DFT results

formula, system, method, remark, absolute vacuum-level difference between the two surfaces [eV]
a free-standing (100) film of 8 cation layers cut from tetragonal (P42/nmc) HfO2, "indexed on a 3.6 × 3.6 × 5.2 Å cell, with 1 × (O replaced by NH) on each face per 37 Å² cell", r²SCAN+rVV10, "not checked against measurements; the film left that phase as it relaxed, and what it became depends on the search; sensitive to the arrangement of H", 0.00
"free-standing ZrO2 slab (parent phase: polar orthorhombic Pca21, orientation: (100), cation layers: 6)", "polar axis c, with 1 × (O replaced by NH) on each face per 26 Å² cell", PBEsol on r²SCAN+rVV10 geometries, not checked against measurements; sensitive to the arrangement of H, 0.00